RuCl2(CO)3* → RuCl2(CO)2* + CO* on Al/Ru-terminated RuAl(110) / r2SCAN+rVV10//rev-vdW-DF2 (remark: the same calculation in rev-vdW-DF2 missed its lab check; the barrier may be too low, as DFT didn't follow the whole path; it probably has a faster way to split; the slab's lower magnetic state isn't used) / activation energy from the adsorbed reactant: 0.33 eV / energy of the activated complex relative to the reactant in the gas phase: -5.22 eV
gas-phase dissociation BMe2(dmp) → BMe2 + dmp, dmp: 3-dimethylaminopropyl / PBE0-D3(BJ)//ωB97X-D3(BJ) (remark: not checked against measurements) / BDE(0 K): 4.73 eV
InGaZnO4 (amorphous), reaction Ga-O + H2O → Ga-OH + H-O of one molecule with one Ga-O bond, for cleavage of one typical Ga–O bond of length 1.84 Å, Ga center bound to 4 O, departing O bound to 2 Ga and 1 Zn, angles at O of 118° and 122° to the bond / transition-state theory on r2SCAN+rVV10 (remark: not checked against measurements; a learned potential made the glass; other bonds change too; may be several orders of magnitude too high; the search is unsure in glasses with a metal; includes the molecule's move from another atom, where it may react more easily; the attacked bond doesn't fully break; no tunnelling or back reaction) / log10(k/s⁻¹) at 25 °C, with the molecule already next to the bond: 11.3
amorphous Al2O3 on amorphous SiO2, O vacancy (charge +2; 5.2 Å into the amorphous Al2O3 from the interface; nearest its centre are O at 1.8 Å, Al at 2.0 Å and O at 2.1 Å) in a stack / PBEsol on HSE06 geometries (remark: atoms' shifts narrowly missed their lab check; one small model of the interface; includes a wider rearrangement of the stack) / initial-state O 1s binding energy shift due to the defect, for a single atom 1.8 Å from the defect centre: 1.08 eV / initial-state Al 2p binding energy shift due to the defect, for a single atom 2.0 Å from the defect centre: 1.32 eV / initial-state O 1s binding energy shift due to the defect, for a single atom 2.1 Å from the defect centre: 1.05 eV / initial-state Al 2p binding energy shift due to the defect, for a single atom 2.1 Å from the defect centre: 0.79 eV / initial-state Al 2p binding energy shift due to the defect, for a single atom 2.6 Å from the defect centre: 0.40 eV / defect-induced O 1s XPS binding energy shift in the initial-state approximation for the one atom of the lower-valued of 2 types located 2.6 Å from the center of the defect: 0.43 eV
Si-rich hydrogenated amorphous silicon nitride (a-SiN:H, 13 at.% H, Si52N56H16 supercell), reaction Si-Si + HCl → Si-Cl + H-Si of one molecule with one Si-Si bond, local environment of one typical 2.41 Å bond: 1 H, 2 N and 1 Si around the attacked Si, 3 N and 1 Si around the departing Si, with angles of 107°, 110° and 111° to the bond at the latter / PBE0-D3(BJ) on r2SCAN+rVV10 geometries (remark: the same calculation in r2SCAN+rVV10 missed its lab check on reaction energies; the glass is a bond-switching model) / energy change on reaction, starting from the free gas and the gas-free glass (negative when favoured): 0.05 eV
heavily doped ZnSe (F-43m) with 1.56% substitution of Zn by Al ([Al] = 3.4×10²⁰ cm⁻³), neutral dopants in a periodic supercell, undoped r2SCAN lattice parameters, without SOC / DFT (r2SCAN) (remark: not checked against measurements) / number of free electrons donated by each dopant atom: 1
H interstitial near the interface between Al2O3 and As-terminated GaAs(001), 3.5 Å into the amorphous Al2O3 from interface 2, the lower As-terminated (001) face of GaAs against Al2O3, bonded to 1 O at charge +1, bonded to 1 Al at charge -1 / HISS (remark: one site in one model; shallow levels aren't counted; its depth differs with its charge) / lowest-energy charge state with the Fermi level at the GaAs valence band edge: 1 e / q(EF = E_CBM), GaAs: -1 e
amorphous Al2O3 on bixbyite In2O3(001), Hf on In's site with added H (charge +2; 3.6 Å into the bixbyite In2O3 from the interface; nearest its centre are H at 1.5 Å, Hf at 1.5 Å and O at 1.8 Å) in a stack / PBEsol on HSE06 geometries (remark: atoms' shifts narrowly missed their lab check; one small model of the interface) / initial-state O 1s binding energy shift due to the defect, for a single atom 1.8 Å from the defect centre: 0.72 eV / initial-state O 1s binding energy shift due to the defect, for a single atom 1.9 Å from the defect centre: 0.71 eV / initial-state O 1s binding energy shift due to the defect, for a single atom 2.0 Å from the defect centre: 0.74 eV / initial-state O 1s binding energy shift due to the defect, for a single atom 2.1 Å from the defect centre: 1.53 eV / initial-state O 1s binding energy shift due to the defect, for a single atom 2.2 Å from the defect centre: 0.68 eV / initial-state O 1s binding energy shift due to the defect, for a single atom 2.6 Å from the defect centre: 0.73 eV
amorphous In-Ga oxide (In:Ga = 2:1), O atom (neighbours Ga at 1.86 Å (which has 4 O), Ga at 1.90 Å (5 O), In at 2.28 Å (6 O), In at 2.45 Å (6 O)), defect-free, quenched sample 2, 1 eV broadening, energy scale calibrated to ZnO's measured peak / r2SCAN with half a core hole (remark: such values missed their lab check; a learned potential made the glass) / leading-edge position of the O K-edge XAS at σ_abs = 0.25 Mb: 532.51 eV / normalized first moment of the O K-edge XAS spectrum over 528–548 eV: 538.96 eV / energy of the 1st of 2 peaks in the oxygen K-edge X-ray absorption spectrum: 535.7 eV / position of the 2nd of 2 oxygen K-edge absorption peaks: 538.5 eV
gas-phase ligand transfer SiH2Cl2 + SiH4 → SiH3Cl + SiH3Cl / CCSD(T)//ωB97X-D3(BJ) (remark: not checked against measurements) / molar reaction enthalpy ΔrH at T = 298 K: 7.3 kJ/mol
V_N with OH added near the Si3N4/Si(001) interface, at a depth of 0.1 Å in the Si from interface 1 / HISS (remark: one site in one model; one charge is only metastable; the passivant doesn't stay bonded at the defect; the same calculation in HSE06 missed its lab check) / thermodynamic charge-state transition energy (+1/0) from the top of the silicon valence band: -0.42 eV / thermodynamic charge-state transition energy (0/-1) from the top of the silicon valence band: 2.85 eV / thermodynamic charge-state transition energy (0/-2) from the top of the silicon valence band: 2.36 eV / thermodynamic charge-state transition energy (-1/-2) from the top of the silicon valence band: 1.86 eV
amorphous indium zinc oxide with an atomic In:Zn ratio of 2:1, O atom (bonded to 2 In and 1 Zn; 2.83 Å from the defect) at interstitial H (charge -1; as a hydroxyl; nearest metals In at 2.6 Å, In at 2.8 Å, In at 2.8 Å, In at 2.8 Å and In at 3.2 Å) / HSE06 on r2SCAN geometries (remark: such values missed their lab check; a learned potential made the glass; it may ionize in a larger cell; metals trap two of the electrons, and in HSE06 such forms are almost never as stable as charge +1; includes a lasting rearrangement of the glass) / nuclear quadrupole coupling constant C_Q of ¹⁷O: 5.12 MHz
anatase titanium dioxide, Mn on the Ti site, charge 0, spin 3/2, about D2d symmetry, nucleus: Ti with 6 O at 1.91 to 1.99 Å, 3.02 Å from the atom with the most spin, mean of 4 alike / r2SCAN on HSE06 geometries (remark: hardly checked against measurements for such a metal; in a test radical the isotropic part was over 25% off the all-electron value) / isotropic part of the ⁴⁷Ti hyperfine tensor: -1.63 MHz / dipolar hyperfine constant T for ⁴⁷Ti (A∥ = a_iso + 2T): -0.24 MHz
gas-phase ligand exchange between BCl(CH2CH3)2 and Zn(C2H5)2 to form B(CH2CH3)3 and Zn(C2H5)Cl / transition-state theory with Eckart tunneling on PW6B95-D3(BJ)//ωB97X-D3(BJ) (remark: not checked against measurements; overstated, as the saddle lies below the reactants) / log10 k at 100 °C (high-pressure limit, k in cm³ molecule⁻¹ s⁻¹): -17.2 / log10 k at 200 °C (high-pressure limit, k in cm³ molecule⁻¹ s⁻¹): -17.0 / log10 k at 300 °C (high-pressure limit, k in cm³ molecule⁻¹ s⁻¹): -16.8 / log10 k at 400 °C (high-pressure limit, k in cm³ molecule⁻¹ s⁻¹): -16.6
In-Ga-Zn oxide (amorphous, 5:1:6 metal atomic ratio), Zn atom (bonded to 4 O; 3.88 Å from the defect) at an O vacancy (charge 0; the missing O was bonded to 2 In and 2 Zn; nearest metals In at 1.7 Å, Zn at 1.7 Å, In at 2.4 Å, Zn at 2.7 Å and Zn at 3.1 Å) / DFT (r2SCAN) (remark: such values missed their lab check; a learned potential made the glass) / ⁶⁷Zn quadrupolar coupling constant C_Q: 7.5 MHz / quadrupole asymmetry parameter η: 0.58
In-Ga-Zn oxide (amorphous, 2:1:3 metal atomic ratio), Ga atom (bonded to 4 O; 2.90 Å from the defect) at interstitial H (charge +1; as a hydroxyl; nearest metals Zn at 2.4 Å, Zn at 2.5 Å, Zn at 2.6 Å, Ga at 2.9 Å and Zn at 3.2 Å) / DFT (r2SCAN) (remark: not checked against measurements; a learned potential made the glass; includes a lasting rearrangement of the glass; without the cell's charged background, about 0.2 eV higher per unit of positive charge; with the core hole its sign may differ) / initial-state Ga 1s core-level binding energy shift relative to the Ga average in the defect-free film: -0.10 eV / initial-state Ga 1s core-level binding energy shift relative to the same atom in the defect-free structure: 0.10 eV
single W adatom on the Si-terminated C11b WSi2(001) surface, ideal bulk truncation, energetically most favorable termination / DFT-PBEsol (remark: the same calculation in r2SCAN missed its lab check on pure metals' adatoms; its lowest form is W on Si's site plus Si adatom; a lower path may exist; this ideal face wouldn't be stable in equilibrium) / migration barrier: 1.45 eV / migration barrier counted from the lowest metastable state on its path: 1.12 eV / saddle-point energy relative to the unreconstructed defect: 0.18 eV
DB_In (back bonds to 2 P + 1 O) near the Al2O3/InP interface on the In-terminated (001) face of InP, 0.5 Å into the InP from interface 1, the upper cation-terminated (001) face of InP against Al2O3, total charge 0, reaction: In• + H2 → In-H + H / LC-ωPBE (remark: one path at one site in one model; not checked against measurements) / reaction energy for infinitely separated reactants and products: 1.51 eV
In-Ga-Zn oxide (amorphous, 3:2:1 metal atomic ratio), O atom (bonded to 1 In, 1 Ga and 1 Zn; 2.95 Å from the defect) at an O vacancy holding one H (charge +1; as H on metal; the missing O was bonded to 2 In and 2 Ga; nearest metals Ga at 1.8 Å, Ga at 2.1 Å, In at 2.5 Å, In at 2.6 Å and In at 3.6 Å) / LAK on r2SCAN geometries (remark: such values missed their lab check; a learned potential made the glass) / nuclear quadrupole coupling constant C_Q of ¹⁷O: 4.38 MHz
4H-silicon carbide, N–vacancy defect pair (N(C)–v(C)), C h site and C k site, spin polarization 0 μB at q=+1, 1 μB at q=0, metastable atomic arrangement at q=+1 / DD-r2SCAN / (+/0) CTL above the VBM: 1.75 eV / (+/0) CTL below the CBM: 1.75 eV
initially bare monoclinic HfO2(-111), then modified (added HBr: 10.7 per nm²), recoil ejection of H3O from the surface, kick along the outward normal to the group H3O as a whole, which has no covalent bonds to the surface and whose O lies 1.57 Å below the highest atom, 1.31 nm² cell at 0 K, one trajectory after a recoil of 6.125 eV / r2SCAN molecular dynamics / maximum substrate atom displacement at the moment of H3O escape: 0.69 Å
α-gallium nitride, Cd on the Ga site, charge 0, spin 1/2, about Cs symmetry, nucleus: N with 3 Ga at 1.94 to 1.95 Å and 1 Cd at 2.26 Å, with the most spin / hybrid DFT (HSE06) / integrated p spin density inside the atomic PAW sphere: 0.377 electrons
the reactant complex of the gas-phase protolysis InF2I + HI → InFI2 + HF, singlet / ωB97X-D3(BJ) / S − ΣS(free reactants) at 298 K, 1 bar: -116.5 J/(mol K) / overall charge on the first reactant's atoms by Hirshfeld (stockholder) partitioning: -0.30 e
pristine β-Si3N4(0001), O atom (in C4H10AlO; bonded to C and Al, and to Si of the surface) of the adsorbed product of the step AlMe2(OiPr) → AlMe(OiPr)* + Me*, coverage = 0.67/nm2 / PBEsol ΔSCF on r2SCAN+rVV10 geometries (remark: not checked against measurements; the surface is metastable, as it has a lower form; the product may have lower forms) / chemical shift ΔEb of the O 1s photoelectron line, taking O attached to C and Al in gas-phase AlMe₂(OiPr) as zero: 1.53 eV
bare α-Al2O3(0001), ordered monolayer of the carboxylic acid C7HF5O2 (R-COOH → RCOO* + H*, R = pentafluorophenyl, H* on a surface anion), 2.04 molecules per nm², 2 per cell / BEEF-vdW on rev-vdW-DF2 geometries (remark: this kind of calculation missed its lab check; such changes were mostly too negative; a surface atom has sunk, which raises the work function, and another form may be as low) / coating-induced vacuum level shift without band bending: 0.24 eV
cubic ZrC (zirconium carbide) in Fm-3m, vacancy-mediated Rh diffusion, substitutional on the C site, paired with V_C / RPBE on r2SCAN geometries (remark: not checked against measurements; activation energies built on it missed their lab check) / 3D migration barrier: 2.43 eV / energy of the highest solute–vacancy exchange transition state above the lowest-energy solute–vacancy pair: 0.83 eV
wurtzite aluminum nitride, Sc–vacancy defect pair (Sc(Al)–v(Al)), charge -2, spin 1/2, about C1 symmetry, nucleus: N with 4 Al at 1.88 to 1.90 Å, 2.89 Å from the atom with the most spin / hybrid DFT (HSE06) / ¹⁴N principal hyperfine coupling constant (smallest in magnitude): 2.11 MHz / intermediate-magnitude principal value of the ¹⁴N hyperfine tensor: 2.11 MHz / A(¹⁴N) principal value (largest in magnitude): 7.83 MHz / core spin-polarisation contribution to the ¹⁴N Fermi contact term: -1.71 MHz
bare Co(0001), Cl atom (bonded to 3 Co of the surface; one of 3 alike) of reacted InCl3 (split into In (on Co) and 3 × Cl (on Co)), coverage 1.19 per nm² / RPBE ΔSCF on r2SCAN+rVV10 geometries (remark: not checked against measurements; other products may be lower) / ΔBE(Cl 2p3/2) vs. Cl bonded to In in InCl3(g) (adsorbate-free surface work function Φ added): -2.29 eV
monoclinic Al7BN8 in Cm, Mn on the B site, ordered alloy / DD-RSH-CAM (remark: less sure for a partly filled d or f shell; a charge may not be stable; the carriers may be the host's own; this method missed its lab check) / (-/3-) CTL above the VBM: 5.81 eV / (-/3-) CTL below the CBM: 0.08 eV
bare Ir(111), ordered monolayer of the carboxylic acid C12H25NO2 (R-COOH → RCOO* + ½ H2, R = 11-aminoundecyl), 5.24 molecules per nm², 1 per cell / r2SCAN+rVV10 on rev-vdW-DF2 geometries (remark: this kind of calculation missed its lab check; such changes were mostly too negative) / coating-induced work function change: -3.22 eV
cubic MgO (magnesium oxide) in Fm-3m, B–Na defect pair (B(Mg)–Na(Mg)), charge +1, spin 1/2, about C1 symmetry, nucleus: Na with 6 O at 2.20 to 2.28 Å, part of the defect, 2.27 Å from the atom with the most spin / DD-PBE0 on HSE06 geometries (remark: the isotropic part lacks core polarization) / a_iso(²³Na): -1.60 MHz / anisotropic ²³Na hyperfine constant b (A∥ = a + 2b): 2.62 MHz
amorphous SiO2 with an OH coverage of 4.1 nm⁻², etch step (*O)2SiF2 + HF(g) + NH3(g) → (*O)SiF3 + *OH + NH3(g) (HF breaking the Si-O back bond, with NH3 as the proton's relay), initial Si site coordination: 2 F at 1.58/1.58 Å + 2 O at 1.59/1.61 Å, A_cell = 1.45 nm² / r2SCAN+rVV10 (remark: not checked against measurements; one patch of a glass that a learned potential made; one site of one small amorphous model; the reference surface relaxed to a lower form; the surface is metastable, as it has a lower form) / reaction energy from the separated reactants to the separated products: -0.32 eV / reaction energy ΔE = E(separated products) − E(separated reactants), best site found: -0.53 eV